Computed values

* Na2OsCl6 [R-3], -1.5% biaxial strain in the (0001) plane: HSE12s (remark: doubtful) computed band gap 1.77 eV
* NbIr2Fe [Cmcm]: MVS computed band gap 0.00 eV